{"formula": "ZrTiSn", "case": "(001)-oriented film, about 8 Å thick (on the ordered crystal's own axes), with Pb for the outermost Sn", "xc": "MS-B86bl", "density of states within about 0.2 eV of the Fermi energy [states/eV per atom]": 1.386}
{"formula": "CaRuAsF(100) slab", "sg": "No. 129", "case": "12.1 Å film", "xc": "DFT-r2SCAN", "density of states within about 0.2 eV of the Fermi energy [states/eV per atom]": 0.288}
{"formula": "LaIr2SnSb", "sg": "P4/nmm", "xc": "HISS+SOC", "density of states within about 0.2 eV of the Fermi energy [states/eV per atom]": 0.359}
{"formula": "Nb₂Rh₃Zn(110) slab", "sg": "No. 123", "case": "8.1 Å film", "xc": "DFT-PBEsol", "density of states within about 0.2 eV of the Fermi energy [states/eV per atom]": 0.874}